Within DFT (r2SCAN), Rb6Si10O23 [Amm2] is found to have a Bader volume averaged over Rb sites of 27.7 Å³, a Bader volume averaged over Si sites of 2.8 Å³ and a Bader volume averaged over O sites of 18.5 Å³.
Ca2AsP [P-6m2] was studied in r²SCAN+rVV10, where its E_above_hull equals 17 meV/atom, its cohesive energy equals 4.03 eV/atom and its crystallographic density Dx equals 3.10 g/cm^3.